Simulation summary

[TASK] an O vacancy with added H near the interface of amorphous SiO2 on β-Ga2O3(-201), 1.0 Å into the β-Ga2O3 from interface 1 (remark: one site in one model; shallow levels aren't counted; the passivant doesn't stay bonded at the defect; its depth differs with its charge): lowest-formation-energy charge state, EF at VBM of β-Ga2O3 = 3 e, favored defect charge state with the Fermi level at EC of β-Ga2O3 = 1 e